| Compound | Space group | System | Method | Remark | Theoretical smallest valence-to-conduction band gap at the same k-point [eV] |
|---|---|---|---|---|---|
| Li3Ag2AuF6 | #12 | - | WC | - | 1.791 |
| MgTlAsCl6 | P312 | on the lattice of MgTlSbCl6 | RS-DDH | - | 5.243 |
| PNO2F6 | Cmmm | at 0.5 GPa | PBEsol+D3 | doubtful: it relaxed to a cell whose proportions differ from the given one's by over 8% | 2.699 |
| Ag3TiF7 | #160 | under uniaxial strain of -1% in the [11-20] direction | r2SCAN+rVV10 | - | 1.971 |
| lanthanum orthoantimonate | #88 | - | DFT-PBEsol | - | 2.735 |
| Na2SrSbH | #123 | - | DFT (LDA) | - | 1.201 |
| NaNCO | R3m | at 5 GPa | GW (G0W0 from PBE) | - | 8.039 |
| CsRbK2CdAs2 | #160 | - | B1WC | - | 1.513 |
| Ba2SrPbSe4 | #10 | (001) biaxial strain, ε_∥ = +2.25%, ε_⊥ = 0 | evGW0@r2SCAN | - | 3.192 |
| Ba2MgTe2I2 | #139 | - | DD-RSH-CAM+SOC | - | 2.406 |
| lithium orthoniobate | #139 | - | DFT-HSE06 | - | 2.729 |
| CdY4Se7 | #8 | - | revPBE0 | - | 2.653 |